* a-SiO2 with an OH site density of 4.1 sites/nm², reaction OH* + BuPO3H2 → O2P(OH)Bu* + H2O (BuPO3H2 = butylphosphonic acid), 1.45 nm² cell, gas at 10 Pa: transition-state theory on optB88-vdW//r2SCAN+rVV10 (remark: r2SCAN+rVV10 missed its lab check on sticking probabilities; one patch of a glass that a learned potential made; the slab has a lower form) Arrhenius activation energy of the reaction from the adsorbed state (250 °C) 1.03 eV, log10 of the rate constant of the reaction from the adsorbed state in s⁻¹ (250 °C) 2.1, log10 of the reverse rate constant in s⁻¹ (250 °C) 4.4, log10 of the reaction probability per collision (250 °C) -2.6
* amorphous Si3N4 film surface with NH2 and NH site densities of 4.3 and 4.3 nm⁻², respectively, reaction C2H3O2* + H2O → AcOH + OH* at a full inhibitor layer of acetic acid (bound by AcOH + NH2* → C2H3O2* + NH3; 4.3 per nm²), 1.16 nm² cell, gas at 10 Pa: transition-state theory on ωB97M-V//r2SCAN+rVV10 (remark: r2SCAN+rVV10 missed its lab check on layers' densities and losses; its edge-sharing tetrahedra may be unusually reactive; one patch of a glass that a learned potential made; the saddle covers only part of the step; the slab has a lower form; the top comes before the co-reactant splits) Arrhenius activation energy of the reaction from the adsorbed state (250 °C) 0.93 eV, log10 of the rate constant of the reaction from the adsorbed state in s⁻¹ (250 °C) 2.3, log10 of the reverse rate constant in s⁻¹ (250 °C) 0.9, log10 of the reaction probability per collision (250 °C) -8.8
* a-Ta2O5 with an OH site density of 4.7 sites/nm², reaction C4H12NOSi* + H2 → C4H13NOSi + H* at a full inhibitor layer of bis(dimethylamino)dimethylsilane (bound by SiMe2(NMe2)2 + H* → SiC4H12N* + C2H7N; 3.1 per nm²), 1.27 nm² cell, gas at 10 Pa: transition-state theory on optB88-vdW//r2SCAN+rVV10 (remark: r2SCAN+rVV10 missed its lab check on layers' densities and losses; an unconfirmed saddle; one patch of a glass that a learned potential made; the slab has a lower form; with estimated vibrations) Arrhenius activation energy of the reaction from the adsorbed state (250 °C) 1.75 eV, log10 of the rate constant of the reaction from the adsorbed state in s⁻¹ (250 °C) -6.6, log10 of the reverse rate constant in s⁻¹ (250 °C) 11.7, log10 of the reaction probability per collision (250 °C) -20.3
* Cu (111), bare, reaction HfCpCl3 → Hf(C5H5)Cl2* + Cl* (HfCpCl3 = trichloro(cyclopentadienyl)hafnium) at a full inhibitor layer of acetylacetone (enol) (bound by Hacac → C5H7O2* + ½ H2; 2.7 per nm²), less one molecule per cell,, 1.48 nm² cell, gas at 10 Pa: transition-state theory on r2SCAN+rVV10 (remark: not checked against measurements; the inhibitors move aside, over an unknown barrier; with estimated vibrations) Arrhenius activation energy of the reaction from the adsorbed state (250 °C) 0.10 eV, log10 of the prefactor of the reaction from the adsorbed state in s⁻¹ (250 °C) 13.1, log10 of the rate constant of the reaction from the adsorbed state in s⁻¹ (250 °C) 12.1, log10 of the reverse rate constant in s⁻¹ (250 °C) 10.7, log10 of the forward rate per site in s⁻¹, ignoring the reverse reaction (250 °C) 4.1
* clean germanium (100) surface with p(2×2) ordering of buckled dimers, reaction B2H6 → B2H5* + H*, 1.28 nm² cell, gas at 10 Pa: transition-state theory on r2SCAN+rVV10 (remark: this method missed its lab check on sticking probabilities; a lower path may exist; other bonds change too) Arrhenius activation energy of the reaction from the adsorbed state (250 °C) 0.49 eV, log10 of the prefactor of the reaction from the adsorbed state in s⁻¹ (250 °C) 12.3, log10 of the rate constant of the reaction from the adsorbed state in s⁻¹ (250 °C) 7.5, log10 of the reverse rate constant in s⁻¹ (250 °C) -0.8, log10 of the forward rate per site in s⁻¹, ignoring the reverse reaction (250 °C) 0.2
* Ru (0001), bare, reaction Ru(dmbd)(CO)3 → Ru(dmbd)(CO)2* + CO* (Ru(dmbd)(CO)3 = tricarbonyl(2,3-dimethylbutadiene)ruthenium) at a full inhibitor layer of pyridine (bound by pyridine → pyridine*; 2.5 per nm²), less one molecule per cell,, 1.57 nm² cell, gas at 10 Pa: transition-state theory on rev-vdW-DF2//r2SCAN+rVV10 (remark: not checked against measurements; an unconfirmed saddle; with estimated vibrations) Arrhenius activation energy of the reaction from the adsorbed state (250 °C) 0.07 eV, log10 of the rate constant of the reaction from the adsorbed state in s⁻¹ (250 °C) 12.4, log10 of the reverse rate constant in s⁻¹ (250 °C) 7.3, log10 of the reaction probability per collision (250 °C) 0.0
* clean (100) surface of TiN, reaction Ru(tmm)(CO)3 → Ru(tmm)(CO)2* + CO* (Ru(tmm)(CO)3 = tricarbonyl(trimethylenemethane)ruthenium) at a full inhibitor layer of pyridine (bound by pyridine → C5H4N* + ½ H2; 4.5 per nm²), 1.78 nm² cell, gas at 10 Pa: transition-state theory on rev-vdW-DF2//r2SCAN+rVV10 (remark: not checked against measurements; an unconfirmed saddle; its electronic state is in doubt; the top may be a constrained point on the way into the layer; with estimated vibrations) Arrhenius activation energy of the reaction from the adsorbed state (250 °C) 1.72 eV, log10 of the rate constant of the reaction from the adsorbed state in s⁻¹ (250 °C) -5.3, log10 of the reverse rate constant in s⁻¹ (250 °C) 7.7, log10 of the forward rate per site in s⁻¹, ignoring the reverse reaction (250 °C) -16.5
* a-TiO2 with an OH site density of 4.1 sites/nm², reaction O-H* + TiCl4 → O-TiCl3* + HCl at a full inhibitor layer of aniline (bound by aniline + OH* → C6H6N* + H2O; 2.7 per nm²), 1.46 nm² cell, gas at 10 Pa: transition-state theory on HSE06-D3(BJ)//r2SCAN+rVV10 (remark: not checked against measurements; one patch of a glass that a learned potential made; with estimated vibrations) Arrhenius activation energy of the reaction from the adsorbed state (250 °C) 0.83 eV, log10 of the rate constant of the reaction from the adsorbed state in s⁻¹ (250 °C) 5.1, log10 of the reaction probability per collision (250 °C) 0.0
* bare Mo(110), reaction Ru(tmm)(CO)3 → Ru(tmm)(CO)2* + CO* (Ru(tmm)(CO)3 = tricarbonyl(trimethylenemethane)ruthenium) at a full inhibitor layer of bis(dimethylamino)dimethylsilane (bound by SiMe2(NMe2)2 → SiC6H17N2* + ½ H2; 2.0 per nm²), less one molecule per cell,, 1.54 nm² cell, gas at 10 Pa: transition-state theory on rev-vdW-DF2//r2SCAN+rVV10 (remark: not checked against measurements; an unconfirmed saddle; the inhibitors move aside, over an unknown barrier; with estimated vibrations) Arrhenius activation energy of the reaction from the adsorbed state (250 °C) 0.42 eV, log10 of the rate constant of the reaction from the adsorbed state in s⁻¹ (250 °C) 9.1, log10 of the reverse rate constant in s⁻¹ (250 °C) 13.0, log10 of the forward rate per site in s⁻¹, ignoring the reverse reaction (250 °C) 4.2
* W (110), bare, reaction [C7H5O]* + MoCl5 → Cl* + [C7H5O]MoCl4* at a full inhibitor layer of benzaldehyde (bound by benzaldehyde → C7H5O* + ½ H2; 2.0 per nm²), 1.48 nm² cell, gas at 10 Pa: transition-state theory on r2SCAN+rVV10 (remark: not checked against measurements; with estimated vibrations) Arrhenius activation energy of the reaction from the adsorbed state (400 °C) 1.41 eV, log10 of the prefactor of the reaction from the adsorbed state in s⁻¹ (400 °C) 13.2, log10 of the rate constant of the reaction from the adsorbed state in s⁻¹ (400 °C) 2.6, log10 of the reverse rate constant in s⁻¹ (400 °C) 1.6, log10 of the forward rate per site in s⁻¹, ignoring the reverse reaction (400 °C) 2.6
* amorphous WO3 surface bearing 4.1 OH groups per square nanometer, a model of the native oxide on W metal, reaction OH* + EtOH → OEt* + H2O (EtOH = ethanol), 1.46 nm² cell, gas at 10 Pa: transition-state theory on ωB97M-V//r2SCAN+rVV10 (remark: r2SCAN+rVV10 missed its lab check on sticking probabilities; one patch of a glass that a learned potential made) Arrhenius activation energy of the reaction from the adsorbed state (250 °C) 1.33 eV, log10 of the rate constant of the reaction from the adsorbed state in s⁻¹ (250 °C) 0.2, log10 of the reverse rate constant in s⁻¹ (250 °C) 8.5, log10 of the reaction probability per collision (250 °C) -10.3
* a-HfO2 with an OH site density of 6.7 sites/nm², reaction O-H* + Hf(NMe2)4 → O-Hf(NMe2)3* + HNMe2 (Hf(NMe2)4 = tetrakis(dimethylamido)hafnium) at a full inhibitor layer of pyrrole (bound by pyrrole + OH* → C4H4N* + H2O; 3.3 per nm²), less one molecule per cell,, 1.19 nm² cell, gas at 10 Pa: transition-state theory on HSE06-D3(BJ)//r2SCAN+rVV10 (remark: not checked against measurements; from a constrained structure, not a true saddle; one patch of a glass that a learned potential made; the top may be a constrained point on the way into the layer; with estimated vibrations) Arrhenius activation energy of the reaction from the adsorbed state (250 °C) 0.41 eV, log10 of the rate constant of the reaction from the adsorbed state in s⁻¹ (250 °C) 3.6, log10 of the reverse rate constant in s⁻¹ (250 °C) -0.4, log10 of the reaction probability per collision (250 °C) -3.0
* a-Al2O3 with an OH site density of 7.2 sites/nm², reaction O-H* + MoO2Cl2 → O-MoO2Cl* + HCl at a full inhibitor layer of benzotriazole (bound by benzotriazole + OH* → C6H4N3* + H2O; 3.6 per nm²), less one molecule per cell,, 1.11 nm² cell, gas at 10 Pa: transition-state theory on ωB97M-V//r2SCAN+rVV10 (remark: not checked against measurements; one patch of a glass that a learned potential made; the slab has a lower form; with estimated vibrations) Arrhenius activation energy of the reaction from the adsorbed state (400 °C) 1.05 eV, log10 of the rate constant of the reaction from the adsorbed state in s⁻¹ (400 °C) 5.4, log10 of the reverse rate constant in s⁻¹ (400 °C) 11.0, log10 of the reaction probability per collision (400 °C) -3.5
* hydroxylated monoclinic ZrO2(-111) with 4.5 bridging OH nm⁻², reaction O-H* + Ru(dmpd)2 → O-Ru(dmpd)* + Hdmpd (Ru(dmpd)2 = bis(2,4-dimethylpentadienyl)ruthenium), 1.33 nm² cell, gas at 10 Pa: transition-state theory on r2SCAN+rVV10 (remark: this method missed its lab check on sticking probabilities) Arrhenius activation energy of the reaction from the adsorbed state (250 °C) 1.35 eV, log10 of the prefactor of the reaction from the adsorbed state in s⁻¹ (250 °C) 12.2, log10 of the rate constant of the reaction from the adsorbed state in s⁻¹ (250 °C) -0.8, log10 of the reverse rate constant in s⁻¹ (250 °C) 5.3, log10 of the reaction probability per collision (250 °C) -8.8
* Si(100)-(2×1) with H-Si-Si-H surface dimers (one H per dimer atom), reaction Si-H* + GeCl4 → Si-Cl* + GeHCl3, 1.18 nm² cell, gas at 10 Pa: transition-state theory on rev-vdW-DF2//r2SCAN+rVV10 (remark: this method missed its lab check on sticking probabilities) Arrhenius activation energy of the reaction from the adsorbed state (250 °C) 1.19 eV, log10 of the rate constant of the reaction from the adsorbed state in s⁻¹ (250 °C) 1.0, log10 of the reverse rate constant in s⁻¹ (250 °C) -2.6, log10 of the reaction probability per collision (250 °C) -12.8